Calculated properties

crystal & space group & case & theory & remark & result \\
\hline
adsorbate-free Cu$_{2}$O(111) & - & ordered monolayer of the carboxylic acid C13H10O2 (R-COOH → RCOO* + H*, R = biphenyl-4-yl, H* on a surface anion), 4.84 molecules per square nanometre, with 3 in the computational cell & rev-vdW-DF2 & this kind of calculation missed its lab check; a non-stoichiometric surface may be more stable; not every molecule is bonded to the surface; protons moved, so the layer isn't quite the equation's product; includes a rearrangement of the surface & d$_{SAM}$ (top uncoated-surface atom to top adsorbate atom, excl. H) 10.8 Å \\
4H-silicon carbide & - & interstitial tantalum atom, charge-state-specific ground-state geometry & HSE06 & it may have changed its form; not checked against measurements & thermodynamic transition level ε(+2/+1) relative to the valence band maximum under +2% biaxial strain in the (001) plane 1.380 eV \\
NiCl$_{2}$···CH$_{3}$OH precursor complex on the gas-phase protolysis pathway to Ni(CH$_{3}$O)Cl + HCl & - & triplet state & ωB97X-D3(BJ) & - & Ni–Cl separation for the bond that undergoes scission in the reaction 2.14 Å; Mayer bond order (MBO) of the Ni–Cl bond cleaved during the reaction 0.96; H–O separation for the bond that undergoes scission in the reaction 0.97 Å; Mayer bond order (MBO) of the H–O bond cleaved during the reaction 0.94; Ni-O bond distance (bond that forms during the reaction) 2.02 Å; Mayer bond index of the Ni-O bond that the reaction creates 0.35 \\
the reaction SiClF3* → SiF3* + Cl* on Si-terminated Mo5Si3(110) & - & - & harmonic transition-state theory on r2SCAN+rVV10//rev-vdW-DF2 & the same calculation in rev-vdW-DF2 missed its lab check on barriers & log₁₀ of the forward rate constant k$_{f}$ (s⁻¹) at 200 °C 6.1; log₁₀ of the forward rate constant k$_{f}$ (s⁻¹) at 300 °C 7.1; log₁₀ of the forward rate constant k$_{f}$ (s⁻¹) at 400 °C 7.8; log10 of the reverse rate constant in s⁻¹ at 300 °C, per site at unit coverages -4.4; log10 of the reactive sticking probability at 300 °C -6.2 \\
a shorted capacitor of polar (Pca21) Hf0.5Zr0.5O2 (001) between Mo(110) electrodes & - & 8 cation planes thick, ordered alloy, at +1% biaxial strain, bcc Mo strained to fit the film, abrupt single-domain model, polarization counted from cubic fluorite & r2SCAN+rVV10 & not checked against measurements & out-of-plane internal field E$_{int}$ in the film (positive if parallel to the polarization) -2.2 MV/cm \\
180° domain wall parallel to (21-30) in GaN (wurtzite, P6_3mc) & - & stepped IDB* (a kink each 2½ cells), propagating through movement of those kinks, under +4% c-plane biaxial strain & PBEsol & not checked against measurements & wall energy 281 mJ/m²; DW migration barrier (whole wall, one step) 150.4 mJ/m²; polarisation difference between the two domains separated by the wall 240.2 μC/cm2 \\
the reaction Ru(dmpd)2* + O* → Ru(CH3C(CH)CHC(CH2)CH3)(dmpd)* + OH* on Ru(10-15) & - & dmpd: 2,4-dimethylpentadienyl & rev-vdW-DF2 & this method missed its lab check; a much lower path may exist & barrier height from the separately adsorbed reactants 1.58 eV \\
interstitial molecular O$_{2}$ in amorphous In-Ga-Zn-O with In:Ga:Zn of 4:2:3 & - & charge -1, as a superoxide ion, with O bonded to Zn at 2.10 Å, Zn at 2.17 Å, and O bonded to Zn at 2.05 Å, Zn at 2.48 Å & r2SCAN & a learned potential made the glass & length of the O-O bond 1.330 Å; harmonic wavenumber of the highest localised defect vibration (host immobilised) 1124 cm⁻¹; average Bader charge of those O atoms -0.43 e \\
a-Ta$_{2}$O$_{5}$ slab with 4.7 surface OH per nm² & - & reaction HfI4 → HfI3* + I*, slab cell with a surface area of 1.27 nm² & optB88-vdW//r2SCAN+rVV10 & r2SCAN+rVV10 missed its lab check on barriers; a lower path may exist; one patch of a glass that a learned potential made; the saddle covers only part of the step; the slab has a lower form & TS energy relative to separated reactants -1.57 eV \\
amorphous Al$_{2}$O$_{3}$ with a surface fluorine density of 7.2 nm⁻² & - & surface Al atom (bonded to F and 3 O, and to F of the adsorbate; 3.5 Å below the adsorbate-free surface's top heavy atom) beside reacted MoF6 (turned into F6MoO (with O from the slab, on Al)), adsorbed at an areal density of 0.90/nm² & PBEsol ΔSCF on r2SCAN+rVV10 geometries & its lab check passed, but had no case like this; one small patch, and a learned potential made the glass; the surface is metastable, as it has a lower form; its calibration, in a metal, may not carry over; other products may be lower & Al 2p3/2 BE (vs. E$_{vac}$ of the adsorbate-free surface, one-point calibration to experiment) 81.18 eV \\
InGaZnO$_{4}$ (IGZO) & P2/m, monoclinic & nitrogen incorporated on the oxygen sublattice adjacent to a vacant indium site, Ga and Zn ordered in rows, charge +4, C1 symmetry, local vibrational mode: the 3rd highest of 5, mainly a stretch of O-N & PBEsol at r2SCAN's lattice & its lab check passed, but had no case like this; the structure may be metastable in r2SCAN & harmonic frequency ω 1010 cm⁻¹ \\
Si(100)-(2×1), with one F on each dimer atom & - & one impact of a neutral 25 eV Ar atom, incident along the normal, on a line that passes 1.31 Å from Si 2.5 Å below the top and 0.63 Å from Si 3.9 Å below the top, slab at 0 K, depths below the host's highest atom, negative above it & r2SCAN molecular dynamics & one trajectory, not a mean & rise in potential energy 524.6 fs into the simulation 12.05 eV \\
MoHI$_{3}$* → MoI$_{3}$* + H* on Mo(110) & - & - & rev-vdW-DF2 & - & length of the breaking Mo-H bond in the transition state 2.65 Å; ν‡ (magnitude of the imaginary frequency, fixed slab) 650 cm⁻¹; q$_{Bader}$(ads) at the TS -1.38 e; zero-point energy correction to the forward activation energy -0.05 eV \\
elementary step cyclo[C(O)CH$_{2}$CHCHCHCHCH$_{2}$CH]* → cyclo[C(O)CH$_{2}$CHCHCHCHCHCH]* + H* on the Cu(111) surface & - & - & rev-vdW-DF2 & not checked against measurements & ΔE of reaction with adsorbates at infinite separation 0.06 eV \\
amorphous HfO2 with 6.7 OH per nm² & - & C atom (bonded to 2 H, O and C) of intact adsorbed SiMe3(OEt), coverage 0.84 per nm² & r2SCAN+rVV10 & one small patch, and a learned potential made the glass & C–H bond length 1.09 Å; C–O bond length 1.45 Å; C-C bond distance 1.51 Å; height relative to the topmost heavy atom of the surface before adsorption -0.9 Å \\
an isolated pair of neutral Ag and Re atoms & - & lowest electronic state found, head-on collision, by centre-of-mass energy & scalar-relativistic MP2 & not checked against measurements; lacks spin-orbit coupling, which matters here & closest-approach distance at 1 eV 2.113 Å; closest-approach distance at 3 eV 1.974 Å; closest-approach distance at 10 eV 1.746 Å; closest-approach distance at 30 eV 1.486 Å; closest-approach distance at 100 eV 1.206 Å \\
gas-phase reaction e + Ru(C$_{2}$H$_{4}$)(CO)$_{3}$ → C$_{2}$H$_{4}$⁺ + Ru(CO)$_{3}$ + 2e & - & - & B2GP-PLYP-D3(BJ)//ωB97X-D3(BJ) & not checked against measurements & 0 K thermochemical threshold energy 11.88 eV \\
polar orthorhombic (Pca21) ZrO$_{2}$ & - & coherently strained (011) film, +2% biaxial, single ferroelectric domain, 1-axis long, 3-axis parallel to the fluorite-referenced polarization & r2SCAN+rVV10 & not checked against measurements & clamped-film piezoelectric coefficient d$_{33}$,f along the film normal -3.32 pm/V \\
reactant complex of the gas-phase reaction CoCp(CO) + SiH3NHSiH3 → CoH(N(SiH3)2)Cp(CO) & - & triplet; second reactant: a molecular model of an imide bridge; surface modeled: silicon nitride & PW6B95-D3(BJ)//ωB97X-D3(BJ) & not checked against measurements & H(298 K) − ΣH(free reactants, 298 K) -40.8 kJ mol⁻¹ \\
the gas-phase reaction SnCl3(SMe) → SnCl3 + SMe & - & - & PBE0-D3(BJ) & - & R(Sn-S_LG) in the reactant, LG = leaving group 2.358 Å; Wiberg-Mayer bond order to the leaving group (total) 0.94; relaxed bond stiffness (inverse compliance) of the bond being cleaved 213 N/m; q$_{Bader}$(LG), reactant (LG = leaving group) -0.29 e; bond snapping energy (electronic, unrelaxed fragments) 273 kJ mol⁻¹ \\
tetragonal (P42/nmc) ZrO2 with Ca on 3.12% of the cation sites and compensating vacancies on 1.56% of the O sites & - & clamped to the polar phase's (001) plane at -2% biaxial strain, in its own lowest orientation, one quasi-random Zr31CaO63 cell & r2SCAN+rVV10 & this method missed its lab check & average low-frequency dielectric constant at constant strain 37.1; out-of-plane static permittivity at fixed strain, fourfold axis in plane 49.5; minimum principal static dielectric constant (clamped, constant strain) 19.6; middle eigenvalue of the static dielectric tensor at fixed strain 41.8; largest principal static dielectric constant at fixed strain 50.0 \\
one Bi atom on free-standing monolayer 1T-TiS2 with two S vacancies, one in each face and as close as they can be & - & - & rev-vdW-DF2 on r2SCAN+rVV10 geometries & not checked against measurements; the empty opening is metastable; assumes that the spin changes freely & energy barrier for passing through the monolayer from the landing site 1.38 eV \\
N on O's site in amorphous Ga-Zn oxide (Ga:Zn = 2:1) & - & at an O site originally bonded to Ga at 1.87 Å, Ga at 1.90 Å, Ga at 1.94 Å & HISS & a learned potential made the glass; not checked against measurements, and a related check on crystals missed; a single hole may be bound too weakly; one site in one model & (0/+1) CTL below the CBM 2.60 eV; (−1/0) CTL below the CBM 1.86 eV; (0/+1) CTL above the VBM 1.64 eV; (−1/0) CTL above the VBM 2.38 eV \\
β-Ga2O3 & C2/m & Li on Ga's site next to a vacancy of O, in its lowest form at each charge & HSE06 & not checked against measurements & relaxation volume at charge +2, Fermi level at the top of the valence band 5.4 Å³; trace of the relaxation volume tensor for q = +2, E$_{F}$ at the CBM 20.2 Å³ \\
the aqueous equilibrium [Ce(H2O)8]³⁺ + C6H5O7³⁻ ⇌ [Ce(C6H5O7)(H2O)6] + 2 H2O & - & ligand, in any protonation state: citrate & ωB97M-V/C-PCM//B3LYP-D4 with no outer waters & the same calculation in ωB97M-V/SMD missed its lab check & log10 of the stability constant at 25 °C 36.2 \\
hydroxylated α-cristobalite SiO$_{2}$(101) with 4.9 single silanols per nm² & - & reaction O-Sn(NMe2)3* + H2O + H2O → O-Sn(NMe2)2(OH)* + HNMe2 + H2O (co-reactant's ligand exchange; following O-H* + Sn(NMe2)4 → O-Sn(NMe2)3* + HNMe2; the grafted Sn is bonded to one O of the surface), lateral cell area of 1.63 nm² & r2SCAN+rVV10 & - & d(H–O) at the TS (bond formed) 1.37 Å; d(H–N) at the TS (bond formed) 1.33 Å; d(Sn–O) at the TS (bond formed) 2.30 Å; transition-state interatomic distance of the O–H bond broken in the reaction, smaller of two values 1.08 Å; transition-state interatomic distance of the O–H bond broken in the reaction, larger of two values 1.18 Å; d(Sn–N) at the TS (bond cleaved) 2.13 Å \\
Y–O bond cleavage in Y(OH)F(H$_{2}$O)-OY(OH)$_{2}$(H$_{2}$O) (a cluster model of Y$_{2}$O$_{3}$) by HF together with H$_{3}$O⁺ in aqueous solution & - & 3 additional explicit water molecules, 1 M preassociated etchant, incoming ligand binds to the metal first & ωB97M-V/C-PCM//B3LYP-D4 & this method missed its lab check; in ωB97M-V/SMD it lies below a neighboring minimum, so is no barrier from that side; includes the metal's uptake of water; the metal may hold too few waters; forms with a further bridge, which can be much lower, were left out & Gibbs energy of the Y–O cleavage transition state (TS2) at 25 °C measured from the reactants at infinite separation -233.1 kJ mol⁻¹ \\
dissociation of adsorbed MoO(NH)Cl into adsorbed MoO(NH) and Cl on Mo/N-terminated β-Mo$_{2}$N(001) & - & - & r2SCAN+rVV10//rev-vdW-DF2 & this method puts whole depositions too far uphill & ΔE of reaction with adsorbates at infinite separation -0.50 eV \\
a-In–Ga–Zn–O with cation ratio In:Ga:Zn = 5:1:3 & - & O atom (neighbours Zn at 1.98 Å (which has 4 O), Zn at 2.02 Å (5 O), In at 2.14 Å (6 O), In at 2.28 Å (5 O); 2.56 Å from the defect) at interstitial H (charge -1; as H on metal; nearest metals In at 1.8 Å, Zn at 1.9 Å, In at 2.7 Å, Zn at 2.8 Å and Zn at 3.6 Å) & HSE06 ΔSCF on r2SCAN geometries & not checked against measurements; a learned potential made the glass; usually not the lowest form at this charge; without the cell's charged background, about 0.2 eV higher per unit of positive charge & O 1s chemical shift in binding energy, referenced to the average of all O sites in the defect-free film -0.70 eV \\
AlN(10-10), with one NH2 on each top Al and one H on each top N, after adsorbing 6.5 HF per nm² & - & A = 0.93 nm² per surface cell & r2SCAN+rVV10 & from a provisional projection & mean ICOHP of the intact Al–N back bonds before modification, for surface Al bonded to 1 F of the added atoms -5.41 eV; back-bond strength as mean ICOHP after modification, intact Al–N bonds of surface Al bonded to 1 added F -5.55 eV \\
pristine RuAl (110) facet & - & surface Al atom (bonded to 6 Ru and 4 Al, and to Ru of the adsorbate; 0.3 Å below the adsorbate-free surface's top heavy atom) beside intact adsorbed (benzene)(1,3-cyclohexadiene)ruthenium, adsorbed at an areal density of 1.00/nm² & RPBE ΔSCF on r2SCAN+rVV10 geometries & its lab check passed, but had no case like this; partly dissociated, with a bond stretched by over 18%; its calibration, in a metal, may not carry over; at best metastable, as a reacted form is lower & Al 2p3/2 BE (vs. E$_{F}$, one-point calibration to experiment) 71.57 eV \\
O vacancy near the amorphous HfO$_{2}$/amorphous InGaZn$_{4}$O$_{7}$ interface & - & 5.5 Å from interface 1 in a-InGaZn$_{4}$O$_{7}$, coordinated by 1 In and 3 Zn & r2SCAN & one site in one model; shallow levels aren't counted; a nearby site is lower; a lower state of another sort isn't counted; a lower structure may be missing & equilibrium charge state over the entire bandgap of amorphous InGaZn$_{4}$O$_{7}$ 2 e \\